DFT results

At the B3LYP-D4/C-PCM with no outer waters level, the [Pt(CH₃N₅)(OH)(H₂O)₂]⁺ cation in water (square planar, singlet, ligand bound by 1 ring N, protonated at ring N; ligand, in any protonation state: 5-aminotetrazolate) shows a highest normal-mode frequency (harmonic) of 3761 cm⁻¹. At the LAK ΔSCF on r2SCAN geometries level, an O atom (neighbours Ga at 1.85 Å (which has 4 O), In at 2.08 Å (5 O), In at 2.10 Å (6 O); 2.51 Å from the defect) at interstitial H (charge -1; as H on metal; nearest metals In at 1.8 Å, In at 2.1 Å, Zn at 2.6 Å, Ga at 3.1 Å and In at 3.2 Å) in amorphous In-Ga-Zn oxide (In:Ga:Zn = 3:1:2) (remark: not checked against measurements; a learned potential made the glass; usually not the lowest form at this charge; without the cell's charged background, about 0.2 eV higher per unit of positive charge) shows a ΔBE(O 1s) relative to the O mean in the defect-free film of -0.24 eV. According to RPBE ΔSCF on r2SCAN+rVV10 geometries, a C atom (bonded to H, 2 C and Ru; one of 7 alike) of intact adsorbed Ru(EtCp)2 on Ru(0001), with a quarter layer of O in hcp hollows (2×2) (coverage 0.99 per nm²) (remark: its lab check passed, but had no case like this; the hole is probably overscreened in this small cell) has a C 1s BE (vs. E_F, one-point calibration to experiment) of 284.73 eV. At the rev-vdW-DF2 level, an orthorhombic zirconium disilicide(131) slab in Cmcm, #63 (outer planes as cut: Zr/Si/Si/Zr at depths of 0.0/0.1/1.9/2.0 Å, axes: 3.7 × 14.8 × 3.7 Å) (remark: not checked against measurements) shows an E_vac − E_F of 3.6 eV. As measured, ZrSi2 (Cmcm) has a work function of 3.9 eV (approximate mid-value of reported values). At the RPBE//rev-vdW-DF2 level, atomic I adsorbed on Al-terminated RuAl(100) precovered with 20.5 O per nm² (1.07 nm² cell) (remark: the same calculation in rev-vdW-DF2 missed its lab check on clean surfaces; the surface itself rearranges; the layer rearranges into a lower form than its reference; may include a further rebuilding of the surface) shows an adsorption energy E_ads (negative = bound) of -0.87 eV and an E_ads − E_ads(clean surface), positive if weaker of 1.89 eV. According to B2GP-PLYP-D3(BJ)//ωB97X-D3(BJ), gas-phase negative ion formation via e⁻ + PO₂Br → PO₂ + Br⁻ (remark: not checked against measurements) has a thermochemical reaction threshold ΔE(0 K) of -0.49 eV. According to rev-vdW-DF2, AlH3(N(CH3)3) adsorbed on Mo(110) precovered with 5.3 Br per nm² (lateral cell area: 1.12 nm²) (remark: this method missed its lab check on clean surfaces; the layer rearranges into a higher form than its reference, and a lower one may exist; it may split as it lands; an adsorbed state may be short-lived) has an E_ads − E_ads(clean surface), positive if weaker of 0.67 eV. At the r2SCAN meta-GGA level, the Bᵢ defect in α-quartz silica in P3₂21, #154 (charge -1, C1 symmetry, local vibrational mode: the highest of 2, mainly a stretch of O-B) shows a fraction of the mode's kinetic energy localized on the defect's B atom of 0.54, a fraction of the mode's kinetic energy on one O atom 1.31 Å from the defect B atom of 0.42 and an inclination to the c axis of the motion of the boron atom in the defect of 42 degrees. According to transition-state theory on ωB97M(2)//PBE0-D3(BJ), the gas-phase reaction In(OiPr) → In(OH) + propene (remark: not checked against measurements) has a log10 of the high-pressure-limit rate constant in s⁻¹ at 200 °C of -15.7, a log10 of the high-pressure-limit rate constant in s⁻¹ at 300 °C of -10.6 and a log10 of the high-pressure-limit rate constant in s⁻¹ at 400 °C of -7.0. At the r2SCAN meta-GGA level, a Ga atom (neighbours O at 1.82, 1.86 and 1.88 Å; nearest metal In at 3.25 Å; 2.13 Å from the defect) with the most spin in its sphere at an O vacancy (charge +1; the missing O was bonded to 1 In and 2 Ga; nearest metals Ga at 2.1 Å, Ga at 2.5 Å, In at 2.6 Å, In at 3.3 Å and Ga at 3.3 Å) in amorphous oxide of In and Ga in the atomic ratio 2:1 (remark: not checked against measurements; a learned potential made the glass; it may ionize in a larger cell; this method's Ga and In couplings were 30 to 70% too small in two measured radicals; the isotropic part lacks core polarization; this form is never the stable one in HSE06) shows an A_iso(⁶⁹Ga) of 2232 MHz, a ⁶⁹Ga hyperfine tensor principal component with the smallest absolute value of 2173 MHz, an intermediate-magnitude principal component of the gallium-69 hyperfine interaction of 2174 MHz and a largest-magnitude ⁶⁹Ga A-tensor principal component of 2349 MHz. According to ωB97M-V//r2SCAN+rVV10, the etch step *In + *PH2 + HCl(g) → *In-Cl + PH3(g) (HCl turning PH2 into PH3; once the site has reacted with 2 HCl) on bare InP(110) (1.47 nm² cell) (remark: not checked against measurements; the reference surface relaxed to a lower form) has an adsorption energy of the reactant in the initial state, negative when bound of -0.50 eV, a reaction energy at infinite separation of both reactants and products of -0.24 eV, an overall reaction energy at the most favorable site found, separated reactants to separated products of -0.58 eV and a reaction energy from the separated reactants to the adsorbed products, before desorption of -0.30 eV. At the LAK level, a stack of monoclinic HfO2(010) between W(110) electrodes (remark: one small model of the interface) shows an areal Bader electron transfer to the metal gate (positive = gate gains electrons) of -1.64 per nm². According to ωB97X-D3(BJ), the gas-phase reaction Hf(CH3)2Cp2 + cyclo[OSiH2OSiH2OSiH2OSiH2] → Hf(OSiH2OSiH2OSiH2OSiH2CH3)(CH3)Cp2 (second reactant: a molecular model of a siloxane ring of four Si; surface modeled: silica) has an activation entropy at 298 K and 1 bar relative to the separated reactants on the singlet surface of -249.9 J/(mol K) and a zero-point vibrational energy contribution to the enthalpy of activation from separated reactants along the singlet path of 17.3 kJ mol⁻¹. According to DFT-LDA, monoclinic (P21/c) Hf0.5Zr0.5O2 with La on 6.25% of the cation sites and compensating vacancies on 1.56% of the O sites (clamped to the polar phase's (111) plane at -3% biaxial strain, in its own lowest orientation, one quasi-random Hf15Zr15La2O63 cell) (remark: not checked against measurements) has an average clamped static dielectric constant of 20.1, a low-frequency clamped dielectric constant normal to the film, long axis at about 55° and twofold axis at about 55° to the normal, normal within its acute angle of 21.1, a mean optical dielectric constant of 5.22, a lowest eigenvalue of the clamped static dielectric tensor of 16.1, an intermediate principal static κ at fixed strain of 20.3 and a highest principal component of the static clamped-strain permittivity of 23.7. According to harmonic transition-state theory on optB88-vdW//rev-vdW-DF2, the dissociation of adsorbed CH₃C(CH₂)C(CH₂)CH₂ into adsorbed CH₂C(CH₂)C(CH₂)CH₂ and adsorbed H on the Ru/Si-terminated (110) surface of CsCl-type RuSi (remark: the same calculation in rev-vdW-DF2 missed its lab check on barriers) has a log10(k_f/s⁻¹) at 200 °C of 5.3, a log10(k_f/s⁻¹) at 300 °C of 6.6, a log10(k_f/s⁻¹) at 400 °C of 7.6 and a log10 of the site-normalized backward rate constant in s⁻¹ at unit coverages, 300 °C of 9.5. At the ωB97M-V//ωB97X-D3(BJ) level, the gas-phase dissociative electron attachment e⁻ + W(C6H6)(CO)2 → W(CO)2⁻ + C6H6 (remark: not checked against measurements; spin-contaminated) shows a thermochemical reaction threshold ΔE(0 K) of 1.99 eV. At the DFT (PBEsol) level, α-PbO2-type TiO2 with 1 Y for Ti and 1 Cl for O in 8 formula units (lowest arrangement found, stress-free) (remark: the same calculation in r2SCAN+rVV10 missed its lab check; the α-PbO2-type cell is partly reconstructed; functionals give different forms of the α-PbO2-type cell; these methods wrongly put other TiO2 phases below rutile; the α-PbO2-type cell's phonons weren't tested) shows a ΔE_tot w.r.t. the rutile-type phase of 21.6 meV per formula unit. According to harmonic transition-state theory on RPBE//rev-vdW-DF2, the reaction AlH3(N(CH3)3)* → AlH2(N(CH3)3)* + H* on Al/Ni-terminated NiAl(110) precovered with 1.2 acac per nm² (1.64 nm² cell, acac: acetylacetonate) (remark: may be too fast, as any rise to the separated fragments isn't counted) has a log10(k_f/s⁻¹) at 200 °C of 11.3, a log10(k_f/s⁻¹) at 300 °C of 11.6, a log10(k_f/s⁻¹) at 400 °C of 11.8 and a log10 γ (reaction probability per gas-phase collision with the surface, no blocking by the layer, 300 °C) of 0.0. According to HSE06 hybrid DFT, the (C(N) + C(Si)) complex in beta-silicon nitride (charge 0, spin 1/2, on the N site with 3 Si at a mean 1.73 Å, about Cs symmetry, nucleus: Si with 3 N at 1.73 to 1.75 Å and 1 C at 1.86 Å, 1.86 Å from the atom with the most spin) has a spin density integrated over the atom's Voronoi cell of 0.016 electrons, a site-projected net spin of s character (PAW sphere) of -0.005 electrons, a PAW-sphere p spin population of the atom of -0.005 electrons and a d-orbital spin population in the atom's PAW sphere of 0.010 electrons. At the HSE06 on r2SCAN geometries level, a Ga atom (bonded to 5 O at 1.83 to 2.06 Å) in amorphous oxide of Ga and Zn in the atomic ratio 2:1 (pristine structure from quench run 1) (remark: such values missed their lab check; a learned potential made the glass) shows a ⁷¹Ga quadrupole coupling C_Q (eQV_zz/h) of -11.4 MHz. At the r2SCAN + T-matrix and Boltzmann transport level, the Cd(Zn) defect in wurtzite zinc oxide (neutral defects, 1 × 10²⁰ cm⁻³, directionally averaged) (remark: this method missed its lab check) shows a lattice thermal conductivity reduction at 300 K of 30 % and an increase in thermal resistivity at 300 K of 8.8 m K/kW. According to DFT (PBEsol), NaTaO₃ in its perovskite form (epitaxial (001) film, in-plane biaxial strain of 0%, orthorhombic Pnma) (remark: not checked against measurements) has a lowest zone-center optical phonon frequency of the 20-atom cell without LO-TO splitting of 59 cm⁻¹ and a highest zone-centre optical phonon frequency in the 20-atom cell without LO-TO splitting of 938 cm⁻¹. At the unimolecular rate theory on r2SCAN-D4//PBE0-D3(BJ) level, gaseous TaCl5 (10 Pa in 100 Pa of N2) (remark: the same calculation in ωB97M-V missed its lab check on main-group rates) shows a lg(k_upper / s⁻¹) at 100 °C, one-step unimolecular decomposition, sum over channels of -33.3, a lg(k_upper / s⁻¹) at 200 °C, one-step unimolecular decomposition, sum over channels of -22.6, a lg(k_upper / s⁻¹) at 300 °C, one-step unimolecular decomposition, sum over channels of -15.7, a lg(k_upper / s⁻¹) at 400 °C, one-step unimolecular decomposition, sum over channels of -10.8 and a lower-limit temperature for total one-step unimolecular decomposition at 0.01 s⁻¹ of 755 °C. According to r2SCAN on r2SCAN+rVV10 geometries, an Al atom (bonded to H and 2 C, and to 3 Si of the surface) of intact adsorbed AlHMe2 on bare Si(100), with buckled dimers (p(2×2)) (coverage 0.85 per nm²) (remark: at best metastable, as a reacted form is lower; less sure, as electrons probably drifted into a level that the hole pulls down) has a final-state partial charge on Al from Bader analysis, including the charge of the core hole of 1.35 e and a core-hole-induced increase in the adsorbate's Bader electron count (overestimates CT) of 1.30.